Computed values

With hybrid DFT (HSE06), we obtain for Zn2Mn3O8 in Pmn21 a theoretical smallest direct gap of 3.19 eV.

With hybrid DFT (HSE06), we obtain for Cs₂Bi₂PuS₆ in C2/m a theoretical smallest direct gap of 1.55 eV.

With hybrid DFT (HSE06), we obtain for VS3 in P21/m a theoretical smallest direct gap of 1.85 eV.

With DFT (r2SCAN), we obtain for Li₃CeNp₂S₆ in C2/m a theoretical smallest direct gap of 0.34 eV.

Calculations on Na2PdCl6 in R-3 with hybrid DFT (HSE06) yield a theoretical smallest direct gap of 2.82 eV and a theoretical band-gap energy (incl. SOC) of 2.53 eV.

With hybrid DFT (HSE06), we obtain for C₁₀H₁₁F₄N₃O₆ in C2 a theoretical smallest direct gap of 5.85 eV and a theoretical band-gap energy (incl. SOC) of 5.72 eV.

With hybrid DFT (HSE06), we obtain for C₂₅H₃₅NO₄ in P1 a theoretical smallest direct gap of 4.54 eV and a theoretical band-gap energy (incl. SOC) of 4.54 eV.

With hybrid DFT (HSE06), we obtain for Mg₃Co₂O₇ in Cmc2₁ a theoretical smallest direct gap of 1.67 eV.

Calculations on K2ZrOsO6 in Fm-3m with hybrid DFT (HSE06) yield a theoretical smallest direct gap of 0.95 eV.

With GW (G0W0 from r²SCAN), we obtain for thallous oxide (Tl₂O) in R-3m a theoretical smallest direct gap of 1.19 eV, a quasiparticle weight at the valence band maximum of 0.71, a renormalisation factor Z at the conduction-band minimum of 0.79, a theoretical band-gap energy (incl. SOC) of 0.97 eV and a theoretical smallest same-k valence-to-conduction gap with SOC of 1.08 eV.

Calculations on Cs₂YbCuCl₆ in Fm-3m with hybrid DFT (HSE06) yield a theoretical smallest direct gap of 1.24 eV.

Calculations on C9H17NO3 in P-1 with hybrid DFT (HSE06) yield a theoretical smallest direct gap of 6.26 eV and a theoretical band-gap energy (incl. SOC) of 6.23 eV.

With hybrid DFT (HSE06), we obtain for Rb3AgSe2 in R-3c a theoretical smallest direct gap of 2.87 eV and a theoretical band-gap energy (incl. SOC) of 2.77 eV.

With hybrid DFT (HSE06), we obtain for Na₃Bi₂SbS₆ in C2/m a theoretical smallest direct gap of 1.98 eV, a theoretical band-gap energy (incl. SOC) of 1.23 eV and a theoretical smallest same-k valence-to-conduction gap with SOC of 1.55 eV.

With hybrid DFT (HSE06), we obtain for Ca₈P₅Cl in I-4 a theoretical smallest direct gap of 2.38 eV and a theoretical band-gap energy (incl. SOC) of 2.36 eV.

With r²SCAN+rVV10, we obtain for C₁₁H₁₈O₄ in P2₁ a theoretical smallest direct gap of 4.95 eV.

Calculations on Rb₂UI₄Br₂ in C2/m with r²SCAN+U yield a theoretical smallest direct gap of 1.63 eV and a theoretical band-gap energy (incl. SOC) of 1.29 eV.

With hybrid DFT (HSE06), we obtain for Ba₂MnPoO₆ in Fm-3m a theoretical smallest direct gap of 1.08 eV.

Calculations on Rb₃Mn₂I₂Cl₅ in I4/mmm with hybrid DFT (HSE06) yield a theoretical smallest direct gap of 4.85 eV and a theoretical band-gap energy (incl. SOC) of 4.57 eV.

Calculations on LiTl2PdF6 in I4/mmm with hybrid DFT (HSE06) yield a theoretical smallest direct gap of 2.19 eV.

With hybrid DFT (HSE06), we obtain for Sr(ClO4)2·4H2O in P-1 a theoretical smallest direct gap of 7.79 eV and a theoretical band-gap energy (incl. SOC) of 7.78 eV.

Calculations on Ba₂SrWO₆ in I4/m with hybrid DFT (HSE06) yield a theoretical smallest direct gap of 4.45 eV, a theoretical band-gap energy (incl. SOC) of 4.38 eV and a theoretical smallest same-k valence-to-conduction gap with SOC of 4.43 eV.

Calculations on HgCdRe₂O₈ in C2/m with hybrid DFT (HSE06) yield a theoretical smallest direct gap of 3.65 eV, a theoretical band-gap energy (incl. SOC) of 3.52 eV and a theoretical smallest same-k valence-to-conduction gap with SOC of 3.61 eV.

With hybrid DFT (HSE06), we obtain for Y₂ZnTe₄ in Pnma a theoretical smallest direct gap of 1.67 eV, a theoretical band-gap energy (incl. SOC) of 1.35 eV and a theoretical smallest same-k valence-to-conduction gap with SOC of 1.35 eV.

With hybrid DFT (HSE06), we obtain for BaCuNpSe₃ in P2₁/m a theoretical smallest direct gap of 1.22 eV.

Calculations on PrYCu₂O₂S₂ in P4mm with hybrid DFT (HSE06) (remark: 4f levels left out) yield a theoretical smallest direct gap of 2.71 eV.

With hybrid DFT (HSE06), we obtain for ICl₂ in P1 a theoretical smallest direct gap of 2.70 eV, a theoretical band-gap energy (incl. SOC) of 2.43 eV and a theoretical smallest same-k valence-to-conduction gap with SOC of 2.50 eV.

Calculations on LiTl₂PaTe₄ in P2/m with hybrid DFT (HSE06) yield a theoretical smallest direct gap of 1.34 eV, a theoretical band-gap energy (incl. SOC) of 0.76 eV and a theoretical smallest same-k valence-to-conduction gap with SOC of 1.26 eV.

Calculations on HgPdF₄ in P2₁/c with hybrid DFT (HSE06) yield a theoretical smallest direct gap of 2.51 eV.

With hybrid DFT (HSE06), we obtain for Sr2ErGaS5 in Cmc21 (remark: 4f levels left out) a theoretical smallest direct gap of 2.88 eV.

Calculations on Ag₄TeO₅ in C2/c with hybrid DFT (HSE06) yield a theoretical smallest direct gap of 1.00 eV, a theoretical band-gap energy (incl. SOC) of 0.99 eV and a theoretical smallest same-k valence-to-conduction gap with SOC of 0.99 eV.

With hybrid DFT (HSE06), we obtain for NiPdPt₂O₆ in Cmmm a theoretical smallest direct gap of 2.24 eV and a theoretical band-gap energy (incl. SOC) of 2.11 eV.